Computed values

TaNbW4 in P-3m1
functional: MACE-MPA-0 (machine-learned potential)
Hill-averaged shear modulus G_H: 116.2 GPa
aggregate Young's modulus Y (VRH): 311.4 GPa
elastic stiffness c11: 470.4 GPa
elastic stiffness c12: 235.3 GPa
elastic stiffness c13: 267.1 GPa
elastic stiffness c33: 444.2 GPa

Ti2Pd2Ag, (100) film, about 15 Å thick (on the ordered crystal's own axes), with Ni for the outermost Pd
functional: HISS
N(E) within ~0.2 eV of E_F: 0.350 states/eV per atom
spin polarization near the Fermi level: 2.30 %
largest atomic spin magnetic moment: 1.245 μ_B

SrRhZn(010) slab in Pnma, 9.0 Å thick layer
functional: r2SCAN meta-GGA
average nearest-neighbor distance ⟨d_NN⟩: 2.648 Å
separation of the film's two opposite outermost atomic planes: 7.658 Å
separation of the closest pair of atoms: 2.434 Å

LaRhSn in P31m, Ga substituting for Sn, 1 in 9
functional: SevenNet-l3i5 (machine-learned potential)
ΔE_sub: 0.25 eV

Sr3Ca3Sn2Si in P-62c
functional: r2SCAN meta-GGA
V/N: 33.6 Å³ per atom

Hf6NbC4N3 in Cm, neutral N vacancy (site 2 of 3), 42-atom cell
functional: DFT (PBEsol)
mean radial displacement of the defect's first coordination shell (positive outward): 0.014 Å
largest atomic shift in the host crystal: 0.050 Å

InGaAlTe4 in I-4
functional: DFT-LDA
N(E) within ~0.4 eV of E_F: 0.251 states/eV per atom

Ag2AlBS4 in C2
functional: MACE-MPA-0 (machine-learned potential)
V/N: 19.0 Å³ per atom

Hf5ZrN4O6 in Cm, neutral Hf vacancy defect (site 4 of 5), relative to the pure elements, supercell of 32 atoms
functional: MACE-MPA-0 (machine-learned potential)
E_form: 10.07 eV

Nb8Au in I4/mmm, (100) surface, 19.3 Å film
functional: optB88-vdW
calculated E_g: 0.00 eV

Cs2As3 in Fmmm, substitutional Pb impurity at the As site (site 2 of 2), sublattice concentration 1/18
functional: DFT-LDA
remark: doubtful: the moment doesn't fit the electron count, so bands are partly filled on this k-mesh
total magnetic moment per cell: 0.554 μ_B
largest atomic spin magnetic moment: 0.241 μ_B

Fr2AgInCl6 in Fm-3m, neutral Cl vacancy defect, supercell size: 40 atoms
functional: RS-DDH
calculated width of the largest electronic gap close to E_F: 1.529 eV
largest atomic spin magnetic moment: 0.205 μ_B

SrPO3F(001) slab in P2_1/c, 10.3 Å thick layer
functional: vdW-DF3-opt1
IP: 6.96 eV

Ta3Cr5N4 in P4mm, neutral N vacancy (site 1 of 4), 48-atom cell
functional: r2SCAN meta-GGA
remark: doubtful
N(E) within ~0.4 eV of E_F: 0.347 states/eV per atom
spin polarization near the Fermi level: -8.76 %
total magnetic moment per cell: 7.735 μ_B
largest atomic spin magnetic moment: 2.553 μ_B

Zr2N2Te(11-20) slab in P6_3/mmc, 3.7 Å thick layer
functional: HISS
electron affinity: 4.32 eV

V3GaO8 in P1, substitutional P impurity at the O site (site 6 of 8), sublattice concentration 1/24
functional: r2SCAN meta-GGA
remark: doubtful: the cells may differ in a second way, such as a distortion that only some of them made, so their differences needn't come from the stated change
calculated width of the largest electronic gap close to E_F: 0.350 eV
calculated energy of the lowest unoccupied state relative to the highest occupied state: 0.350 eV